{"compound": "TaCsCl2F4", "space_group": "P42/mcm", "method": "DFT-HSE06", "computed bandgap [eV]": 5.75}
{"compound": "NbTi7N8", "space_group": "Fm-3m", "method": "DFT-r2SCAN", "mean Bader charge on titanium atoms [e]": 1.83, "mean Bader charge on niobium atoms [e]": 1.92, "mean Bader charge on nitrogen atoms [e]": -1.84}
{"compound": "La2Au3ZnGa4", "space_group": "P-4m2", "method": "DFT-r2SCAN", "rigidity modulus [GPa]": 37.5, "Young's modulus (Y) [GPa]": 99.7, "Poisson's ratio (μ)": 0.33, "crystallographic density Dx [g/cm3]": 9.81, "bulk modulus [GPa]": 97.1, "universal anisotropic index": 0.57}
{"compound": "NiMn2Si", "space_group": "I-4m2", "method": "DFT-r2SCAN", "PDOS(EF) of manganese 3d orbitals per eV per atom of Mn": 0.50, "PDOS(EF) of nickel 3d orbitals per eV per atom of Ni": 0.51, "PDOS(EF) of silicon 3p orbitals per eV per atom of Si": 0.23}
{"compound": "Nb3Zr", "space_group": "Cmcm", "method": "DFT-r2SCAN", "bare conduction-electron plasma energy Ep [eV]": 5.41, "smallest eigenvalue of the unscreened plasma frequency tensor [eV]": 5.28, "lowest plasmon energy [eV]": 12.57, "−ε′/ε″ (633 nm)": 0.50, "percentage of solar radiation absorbed by an opaque slab [%]": 31, "daylight transmission at 10 nm thickness [%]": 27}
{"compound": "Nb8Hf", "space_group": "C2/m", "method": "DFT-r2SCAN", "DOS at the Fermi level [per eV per atom]": 1.36}
{"compound": "ZnKRbF4", "space_group": "I4mm", "method": "DFT-r2SCAN", "me* [m_0]": 0.51}
{"compound": "W5Ti", "space_group": "Cmmm", "method": "DFT-r2SCAN", "Drude plasma energy ħΩ_p [eV]": 6.14, "Fermi velocity vF (rms) [×10⁵ m/s]": 6.75, "figure of merit ρ0λ [×10⁻¹⁶ Ω m²]": 9.66, "smallest principal plasma frequency [eV]": 5.87, "largest principal value of ωp [eV]": 6.50, "resistivity × MFP along the best axis [×10⁻¹⁶ Ω m²]": 8.75}